| Formula | Space group | Functional | DOS at E$_F$ [per eV per atom] |
|---|---|---|---|
| tetragonal Zr$_6$Sn$_2$O | P4/mnc | r²SCAN | 0.54 |
| orthorhombic ZrMnFe | Imma | r²SCAN | 0.76 |
| tetragonal CaRh$_2$Zn$_4$ | P4$_2$/mnm | r²SCAN | 0.38 |
| tetragonal Ca$_2$Au$_2$Al$_6$Si$_3$ | I4mm | r²SCAN | 0.29 |
| orthorhombic Sc$_6$Pd$_5$Ag | Immm | r²SCAN | 0.66 |
| Ta2Cr3Ga | R-3m | r²SCAN | 0.61 |
| Rh2HfIn | Fm-3m | r²SCAN | 0.67 |
| hexagonal BaInSn | P$\bar{6}$m2 | r²SCAN | 0.49 |
| TaRhGe | Pnma | r²SCAN | 0.17 |
| tetragonal ScCoRh$_2$B | P4/mmm | r²SCAN | 0.28 |
| tetragonal Mn$_2$RuIr$_9$ | P4/mmm | r²SCAN | 0.76 |
| tetragonal Ni$_4$PdPt$_3$ | P4mm | r²SCAN | 0.92 |
| orthorhombic ordered MnGa$_{0.25}$Al$_{0.75}$ | Pmmm | r²SCAN | 0.35 |
| monoclinic ordered Sc$_3$Hf$_{1.5}$Zr$_{0.5}$ | P2$_1$/m | r²SCAN | 1.07 |
| monoclinic LaPd$_2$In$_2$ | P2$_1$/m | r²SCAN | 0.51 |
| orthorhombic MnFe$_6$B$_2$ | Immm | r²SCAN | 0.51 |
| monoclinic Sr$_2$GaGe$_6$ | C2/m | r²SCAN | 0.19 |
| rhombohedral BaSrCa$_2$Ag$_4$ | R$\bar{3}$m | r²SCAN | 0.78 |
| orthorhombic ZrZnAl | Imma | r²SCAN | 0.48 |
| orthorhombic Au$_5$ZnGa | Cmcm | r²SCAN | 0.27 |
| monoclinic Sc$_4$CS | C2/m | r²SCAN | 0.59 |
| Ni4Sn3Sb9 | Cm | r²SCAN | 0.31 |
| tetragonal SrSn$_3$ | P4mm | r²SCAN | 0.25 |
| orthorhombic Sr$_3$Ni$_2$Zn$_9$ | Immm | r²SCAN | 0.50 |